Computed values

GeCl2F in I4/mmm by evGW@r2SCAN => calculated smallest direct gap 4.572 eV